DFT results

Within MACE-MPA-0 (machine-learned potential), V2Co2Zn (P4/mbm) is found to have a C44 of 57.13 GPa, a polycrystalline Poisson's ratio ν (Hill average) of 0.341, a longitudinal sound velocity v_l (polycrystalline) of 5.630 km/s, a transverse sound velocity v_t of the polycrystalline aggregate of 2.765 km/s and a θ_D from elastic constants of 400.3 K.
TiRh4Al5 (P4/mmm) was studied in PET-OMAD-S (machine-learned potential), where its C44 equals 109.9 GPa, its polycrystalline Poisson's ratio ν (Hill average) equals 0.266, its longitudinal sound velocity v_l (polycrystalline) equals 6.294 km/s, its transverse sound velocity v_t of the polycrystalline aggregate equals 3.553 km/s and its θ_D from elastic constants equals 491.8 K.
AgNiPt2 (R-3m, #166) was studied in PET-OMat-S (machine-learned potential), where its C44 equals 42.50 GPa, its polycrystalline Poisson's ratio ν (Hill average) equals 0.345, its longitudinal sound velocity v_l (polycrystalline) equals 4.125 km/s, its transverse sound velocity v_t of the polycrystalline aggregate equals 2.005 km/s and its θ_D from elastic constants equals 272.3 K.
Within EAM (force field), Ti2TaNi2Al5 (P4/mbm) (remark: doubtful: it relaxed to a cell whose proportions differ from the given one's by over 8%) is found to have a C44 of 28.81 GPa, a polycrystalline Poisson's ratio ν (Hill average) of 0.378, a longitudinal sound velocity v_l (polycrystalline) of 4.685 km/s, a transverse sound velocity v_t of the polycrystalline aggregate of 2.075 km/s and a θ_D from elastic constants of 276.0 K.